First-principles data

formula, space group, system, functional, remark, result, measured
CuSiAsS, R3m, -, r2SCAN+SOC, "The undoped crystal's own electrons and holes change the coefficient by 10 μV/K or more up to 10¹⁹ per cm³ at 600 K and up to 10²⁰ at 900 K, and the second set's often at heavier doping and lower temperature too. Those values, of which some even have their sign reversed, hang on the gap, and on giving electrons and holes the same relaxation time. r2SCAN usually makes a gap too narrow. HSE06 gives these bands a gap of 0.99 eV", undoped carriers of each sign (300 K) 1.7e+16 per cm³; undoped carriers of each sign (600 K) 2.1e+18 per cm³; undoped carriers of each sign (900 K) 1.5e+19 per cm³, -
hexagonal AsPtY, P6_3/mmc, free holes, r2SCAN+SOC, "The undoped crystal's own electrons and holes change the coefficient by 10 μV/K or more up to 10²¹ per cm³ at 300 K, up to 10²¹ at 600 K and up to 10²¹ at 900 K, and the second set's often at heavier doping and lower temperature too. Those values, of which some even have their sign reversed, hang on the overlap, and on giving electrons and holes the same relaxation time. r2SCAN can close a real gap", Seebeck coefficient at 900 K (doping 1e+18 per cm³) -15 μV/K; Seebeck coefficient at 900 K (doping 1e+19 per cm³) -15 μV/K; Seebeck coefficient at 900 K (doping 1e+20 per cm³) -15 μV/K; Seebeck coefficient at 900 K (doping 1e+21 per cm³) -14 μV/K, -
monoclinic Ag2F8Pt, C2/m, -, r2SCAN and HSE06, -, highest polar longitudinal frequency 613 cm-1, -
monoclinic Br5Pr2, P2_1/m, -, r2SCAN+rVV10, -, rms displacement along one axis at 298 K (Pr) 0.108 Å; rms displacement along one axis at 298 K (Br) 0.118 Å, -
orthorhombic BaMnSe3Sr, Pnma, at 600 K, r2SCAN+rVV10, -, lattice thermal conductivity within one 100 nm grain (a) 0.55 W/(m K); lattice thermal conductivity within one 100 nm grain (b) 1.0 W/(m K); lattice thermal conductivity within one 100 nm grain (c) 0.59 W/(m K), -
monoclinic N2O3Zr3, Cm, free holes, HSE06+SOC, -, Seebeck coefficient at 300 K (doping 1e+18 per cm³) 682 μV/K; Seebeck coefficient at 300 K (doping 1e+19 per cm³) 484 μV/K; Seebeck coefficient at 300 K (doping 1e+20 per cm³) 287 μV/K; Seebeck coefficient at 300 K (doping 1e+21 per cm³) 96 μV/K, -
Sr2ZnAsP, Cmc21, -, HSE06, -, electronic permittivity 8.26; refractive index 2.87; birefringence 0.070; reflectance below the gap 0.234; electronic polarisability 21.8 Å³ per formula unit, -
triclinic SnSO4 (tin(II) sulfate), P-1, -, r2SCAN+rVV10, -, mean phonon frequency (Sn) 105 cm-1; mean phonon frequency (S) 672 cm-1; mean phonon frequency (O) 486 cm-1, -
orthorhombic Ca4NPSe, Cmcm, -, HSE06+SOC, -, undoped Seebeck coefficient (900 K) -210 μV/K, -
CaCu5-type Cu5La, P6/mmm, -, r2SCAN, -, highest mode slope 5.0 cm-1/GPa; highest mode Gruneisen parameter 2.22; least Gruneisen parameter of modes from 50 cm-1 0.5; bulk modulus 107 GPa, -
Ca7GeN6, Pbcn, -, r2SCAN, -, electronic permittivity 5.57; ionic permittivity 13.2; refractive index 2.36; birefringence 0.020; reflectance below the gap 0.164; electronic polarisability 31.4 Å³ per formula unit, -
rhombohedral AsFeNi2O6, R3, at 600 K, r2SCAN+U, -, frequency below which heat is carried (50%) 87 cm-1; frequency below which heat is carried (90%) 197 cm-1, -
orthorhombic Ba2GeS4, Pnma, -, r2SCAN+rVV10, -, calculated band gap 2.7 eV, -
Mn, Im-3m, -, r2SCAN, -, calculated band gap 0.0 eV, "Mn (phase not stated): band gap 0 eV (a metal, no gap)"
PbZrO4, I41md, holes, HSE06+SOC, -, Seebeck coefficient at 900 K (doping 1e+18 per cm³) 759 μV/K; Seebeck coefficient at 900 K (doping 1e+19 per cm³) 561 μV/K; Seebeck coefficient at 900 K (doping 1e+20 per cm³) 366 μV/K; Seebeck coefficient at 900 K (doping 1e+21 per cm³) 199 μV/K, -
monoclinic MgV2O6 (magnesium metavanadate), C2/c, -, r2SCAN, -, mean phonon frequency (Mg) 287 cm-1; mean phonon frequency (V) 408 cm-1; mean phonon frequency (O) 439 cm-1, -
tetragonal AlCu2InTe4, I-42m, -, r2SCAN+rVV10 and r2SCAN, -, mean electronic permittivity 9.93, -
orthorhombic MgRb2Te2, Ibam, at 300 K, r2SCAN+rVV10, -, frequency below which heat is carried (50%) 26 cm-1; frequency below which heat is carried (90%) 84 cm-1, -
La3NbO7, Pnma, -, r2SCAN, -, highest phonon frequency 821 cm-1; mean phonon frequency 295 cm-1; Debye temperature of the mean phonon frequency 566 K; widest phonon gap 22 cm-1; zero point energy 54.9 meV/atom; isochoric specific heat at 298 K 0.363 J/(g K), -
Te3SeO8, P-1, -, r2SCAN and r2SCAN+rVV10, -, highest polar longitudinal frequency 824 cm-1, -
rhombohedral In2N3Ti5, R-3m, -, r2SCAN, -, plasma energy 2.9 eV; root mean square Fermi speed 0.28 ×10⁶ m/s; coupling weighted logarithmic mean phonon energy 32 meV; coupling weighted root mean square phonon energy 40 meV; lambda times mean square phonon energy 830 meV²; phonon energy below which half of lambda lies 30 meV, -
Ba5Zn2(BO3)4F2, C2/c, -, r2SCAN, -, rms displacement along one axis at 0 K (Ba) 0.038 Å; rms displacement along one axis at 0 K (Zn) 0.044 Å; rms displacement along one axis at 0 K (B) 0.055 Å; rms displacement along one axis at 0 K (O) 0.064 Å; rms displacement along one axis at 0 K (F) 0.067 Å, -
TmCuS2, Pnma, at 300 K, r2SCAN, -, median free path (heat carriers) 34 nm; median speed (heat carriers) 2.1 km/s; median lifetime (heat carriers) 14 ps, -
β-hafnium nitride iodide, -, -, r2SCAN and r2SCAN+rVV10, -, static dielectric constant 11, -
monoclinic MoP4 (molybdenum tetraphosphide), C2/c, -, HSE06+SOC, -, undoped carriers of each sign (300 K) 5.5e+18 per cm³; undoped carriers of each sign (600 K) 2.2e+19 per cm³; undoped carriers of each sign (900 K) 4.9e+19 per cm³, -
CuBe2GaTe4, I-42m, at 300 K, r2SCAN+rVV10, -, cubic forces at classical thermal displacements percent of harmonic 18; four phonon percent of heat carrying phonons scattering 11; tunnelling percent of conductivity 0.00, -
orthorhombic CaMo2O4, Pmmn, at 600 K, r2SCAN+U, -, median free path (heat carriers) 19 nm; median speed (heat carriers) 3.2 km/s; median lifetime (heat carriers) 5.4 ps, -
orthorhombic Ca3Pd, Pnma, -, r2SCAN, -, phonon-limited resistivity at 300 K 26 μΩ cm, -
monoclinic F8GeZn3, Cm, free holes, HSE06+SOC, -, highest power factor over relaxation time (300 K) 10 ×10¹⁰ W/(m K² s); highest power factor over relaxation time (600 K) 16 ×10¹⁰ W/(m K² s); highest power factor over relaxation time (900 K) 18 ×10¹⁰ W/(m K² s), -
tetragonal Al2BaTe4, P4/nbm, -, r2SCAN+SOC, -, undoped Seebeck coefficient with scattering by density of states (900 K) -939 μV/K, -
Ba3ScIrO6, R-3c, at 600 K, r2SCAN, -, frequency below which heat is carried (50%) 65 cm-1; frequency below which heat is carried (90%) 228 cm-1, -
monoclinic H2O8Se2Zn, P2_1/c, -, r2SCAN, without LO-TO splitting, highest zone-center phonon 3141 cm⁻¹, -